Calculated properties

| Formula | Case | Theory | Remark | Result |
|---|---|---|---|---|
| N_O near the interface of the SiO2-capped polar faces of GaN | 1.3 Å deep in a-SiO2 on Ga-face GaN (0001), interface 1, 1 Ga + 1 Si neighbours | HSE | one site in one model; this method missed its lab check | Fermi-contact term A_iso for N-14, atom of highest spin density, q = 0 23.8 MHz |
| O vacancy with 2 N in place of 2 O beside it near the interface of orthorhombic Hf0.5Zr0.5O2(100) on amorphous SiO2 | in orthorhombic Hf0.5Zr0.5O2, 0.7 Å from interface 1 | HSE | one site in one model; involves a charge at which two N have bonded as N2 or its anion; the defect moves or rebonds away from this site; this method missed its lab check | Fermi-contact term A_iso for N-14, atom of highest spin density, q = +3 19.2 MHz |
| a Ga vacancy near the interface of pseudomorphic Al0.25Ga0.75N on GaN(0001) | 4.2 Å into the Al0.25Ga0.75N from interface 1, the Ga face, (0001), of GaN against Al0.25Ga0.75N, at a site bonded to 4 N | HSE | one site in one model; the defect moves or rebonds away from this site; this method missed its lab check | Fermi-contact term A_iso for N-14, atom of highest spin density, q = +4 30.6 MHz |
| N-for-O substitution with extra H near the interface of a-SiO2 capping a-InGaZnO4 (model 2) | 6.4 Å deep in a-InGaZnO4, measured from interface 1 | HSE | one site in one model; this method missed its lab check | Fermi-contact term A_iso for N-14, atom of highest spin density, q = +1 28.8 MHz |
| Ga vacancy (V_Ga) near the heterojunction of pseudomorphic Al0.5Ga0.5N with GaN(0001) | 6.0 Å inside Al0.5Ga0.5N, measured from interface 2 with the N-polar (000-1) face of GaN, bonded to 4 N | HSE | one site in one model; the defect moves or rebonds away from this site; this method missed its lab check | Fermi-contact term A_iso for N-14, atom of highest spin density, q = +4 28.1 MHz |
| near-interface Ga vacancy, SiO2 on the polar faces of Al0.25Ga0.75N | interface 1 (SiO2 against metal-polar (0001) Al0.25Ga0.75N), 5.8 Å into Al0.25Ga0.75N, bonded to 4 N | HSE | one site in one model; this method missed its lab check | Fermi-contact term A_iso for N-14, atom of highest spin density, q = -1 18.2 MHz |
| O-vacancy complex with 2 N in place of 2 neighboring O, near the interface between amorphous HfO2 and the amorphous In2O3 beneath it | 0.0 Å deep in a-HfO2, measured from interface 1 | HSE | one site in one model; involves a charge at which two N have bonded as N2 or its anion; its depth differs with its charge; this method missed its lab check | Fermi-contact term A_iso for N-14, atom of highest spin density, q = +5 8.1 MHz |
| near-interface N_O in an a-Al2O3/a-InGa3Zn2O8 stack | distance to interface 1 = 1.8 Å, in a-Al2O3, nearest neighbors 2 × Al, 1 × Ga | HSE | one site in one model; this method missed its lab check | Fermi-contact term A_iso for N-14, atom of highest spin density, q = +2 35.2 MHz |
| near-interface N_O in an a-HfO2/a-InGa3Zn2O8 stack | distance to interface 1 = 6.4 Å, in a-InGa3Zn2O8, nearest neighbors 2 × Ga, 1 × In | HSE | one site in one model; this method missed its lab check | Fermi-contact term A_iso for N-14, atom of highest spin density, q = 0 33.3 MHz |